crystal	space group	functional	density [g/cm³]	energy above competing phases [meV/atom]	cohesive energy [eV/atom]	states at Fermi level [per eV per atom]
Au2VSb	I4/mcm	r2SCAN+rVV10	12.28	262	3.72	0.63